Calculated properties

Formula  Space group  Functional  Result
potassium zirconate (K2ZrO3)  Cmcm  r2SCAN, averaged at 300 K  average effective mass of holes 2.21 m_0
MoSeS  P-6m2  a calculation of effective masses (r2SCAN on HSE06+D3's structure, without spin-orbit coupling)  average effective mass of holes 0.77 m_0; conduction-band density of states effective mass 2.00 m_0; lightest principal electron mass 0.43 m_0; energy of the next band above the CBM at the same k-point, relative to the CBM 0.93 eV; DOS effective mass m_d* for holes 0.77 m_0; hole effective mass in the lightest direction 0.69 m_0
KZnAs (potassium zinc arsenide)  P63/mmc  r2SCAN, averaged at 300 K  average effective mass of holes 0.401 m_0
normal spinel magnesium orthostannate  Fd-3m  r2SCAN, averaged at 300 K  average effective mass of holes 2.37 m_0
GaAlHfS5 (gallium aluminum hafnium sulfide)  P-3m1  r2SCAN+rVV10, averaged at 300 K  average effective mass of holes 0.54 m_0
Hg3Br2  C2/m  r2SCAN+rVV10, averaged at 300 K  average effective mass of holes 1.45 m_0
LiZnP  F-43m  a calculation of effective masses (r2SCAN on HSE06's structure, without spin-orbit coupling)  average effective mass of holes 0.39 m_0; conduction-band density of states effective mass 0.73 m_0; lightest principal electron mass 0.33 m_0; effective electron mass m_n* in the direction of largest mass 0.33 m_0; energy of the next band above the CBM at the same k-point, relative to the CBM 1.17 eV; DOS effective mass m_d* for holes 1.38 m_0
gamma-palladium(II) chloride  -  r2SCAN+rVV10, averaged at 300 K  average effective mass of holes 1.61 m_0
GaCuSi2As4  I-42m  a calculation of effective masses (r2SCAN on HSE06's structure, without spin-orbit coupling)  average effective mass of holes 0.30 m_0; conduction-band density of states effective mass 0.29 m_0; lightest principal electron mass 0.17 m_0; effective electron mass m_n* in the direction of largest mass 0.21 m_0; energy of the next band above the CBM at the same k-point, relative to the CBM 1.09 eV; DOS effective mass m_d* for holes 0.85 m_0
InGaO3 (indium gallium oxide)  R3c  a calculation of effective masses (r2SCAN on HSE06's structure, without spin-orbit coupling)  average effective mass of holes 2.41 m_0; conduction-band density of states effective mass 0.22 m_0; lightest principal electron mass 0.22 m_0; effective electron mass m_n* in the direction of largest mass 0.23 m_0; energy of the next band above the CBM at the same k-point, relative to the CBM 3.53 eV; DOS effective mass m_d* for holes 9.61 m_0
Nb2LiO4H  R-3m  r2SCAN, averaged at 300 K  average effective mass of holes 0.72 m_0
barium tellurite (BaTeO3)  Pna21  r2SCAN, averaged at 300 K  average effective mass of holes 1.44 m_0
Ca3GeSe4  Pmn21  r2SCAN+rVV10, averaged at 300 K  average effective mass of holes 0.26 m_0
double perovskite AuAgCs2Cl6  I4/mmm  r2SCAN+rVV10, averaged at 300 K  average effective mass of holes 0.49 m_0
CdCaSbBr  P-3m1  a calculation of effective masses (r2SCAN on HSE06+D3's structure, without spin-orbit coupling)  average effective mass of holes 0.63 m_0; conduction-band density of states effective mass 1.72 m_0; lightest principal electron mass 0.27 m_0; effective electron mass m_n* in the direction of largest mass 4.36 m_0; energy of the next band above the CBM at the same k-point, relative to the CBM 0.78 eV; DOS effective mass m_d* for holes 1.66 m_0
PbLi10Si2O10  C2/m  r2SCAN, averaged at 300 K  average effective mass of holes 5.73 m_0
AgBiS2  R-3m  a calculation of effective masses (r2SCAN on HSE06's structure, without spin-orbit coupling)  average effective mass of holes 0.35 m_0; conduction-band density of states effective mass 0.464 m_0; lightest principal electron mass 0.19 m_0; effective electron mass m_n* in the direction of largest mass 3.08 m_0; energy of the next band above the CBM at the same k-point, relative to the CBM 1.94 eV; DOS effective mass m_d* for holes 1.862 m_0
GaAl3O6 (gallium aluminum oxide)  R3  a calculation of effective masses (r2SCAN on HSE06's structure, without spin-orbit coupling)  average effective mass of holes 3.04 m_0; conduction-band density of states effective mass 0.40 m_0; lightest principal electron mass 0.40 m_0; effective electron mass m_n* in the direction of largest mass 0.42 m_0; energy of the next band above the CBM at the same k-point, relative to the CBM 3.41 eV; DOS effective mass m_d* for holes 8.11 m_0
RbHg2PBr2  P-4m2  r2SCAN+rVV10, averaged at 300 K  average effective mass of holes 0.45 m_0
BiI2Cl  Immm  r2SCAN+D4, averaged at 300 K  average effective mass of holes 1.39 m_0
barium gallate (BaGa2O4)  Cm  a calculation of effective masses (r2SCAN on HSE06's structure, without spin-orbit coupling)  average effective mass of holes 2.78 m_0; conduction-band density of states effective mass 0.39 m_0; lightest principal electron mass 0.38 m_0; effective electron mass m_n* in the direction of largest mass 0.41 m_0; energy of the next band above the CBM at the same k-point, relative to the CBM 2.91 eV; DOS effective mass m_d* for holes 5.16 m_0
TlSbAs4S2  Pc  r2SCAN+rVV10, averaged at 300 K  average effective mass of holes 1.18 m_0
NaGaTe2 (sodium gallium telluride)  I4/mcm  a calculation of effective masses (r2SCAN on HSE06+D3's structure, without spin-orbit coupling)  average effective mass of holes 0.49 m_0; conduction-band density of states effective mass 0.20 m_0; lightest principal electron mass 0.19 m_0; effective electron mass m_n* in the direction of largest mass 0.21 m_0; energy of the next band above the CBM at the same k-point, relative to the CBM 3.20 eV; DOS effective mass m_d* for holes 1.37 m_0
K4NaAlS4  I222  a calculation of effective masses (r2SCAN on HSE06's structure, without spin-orbit coupling)  average effective mass of holes 3.65 m_0; conduction-band density of states effective mass 0.36 m_0; lightest principal electron mass 0.33 m_0; effective electron mass m_n* in the direction of largest mass 0.42 m_0; energy of the next band above the CBM at the same k-point, relative to the CBM 1.64 eV; DOS effective mass m_d* for holes 4.40 m_0
BiCrS3  R3c  r2SCAN+rVV10, averaged at 300 K  average effective mass of holes 0.81 m_0
BiNaBr2F2  Pmma  PBE+D3, averaged at 300 K  average effective mass of holes 2.38 m_0
antimony selenobromide (SbSeBr)  Pnma  r2SCAN, averaged at 300 K  average effective mass of holes 0.88 m_0
scandium oxybromide (ScOBr)  Pmmn  r2SCAN, averaged at 300 K  average effective mass of holes 1.72 m_0
PbHgBr4 (lead mercury bromide)  C2/m  r2SCAN, averaged at 300 K  average effective mass of holes 1.37 m_0
Sn2SeS  Pmn21  r2SCAN, averaged at 300 K  average effective mass of holes 0.32 m_0
FeOCl-type zirconium nitride chloride  -  r2SCAN+D4, averaged at 300 K  average effective mass of holes 0.76 m_0
Li2NaBN2  I4/mmm  a calculation of effective masses (r2SCAN on HSE06's structure, without spin-orbit coupling)  average effective mass of holes 1.19 m_0; conduction-band density of states effective mass 0.56 m_0; lightest principal electron mass 0.41 m_0; effective electron mass m_n* in the direction of largest mass 1.13 m_0; energy of the next band above the CBM at the same k-point, relative to the CBM 2.59 eV; DOS effective mass m_d* for holes 3.11 m_0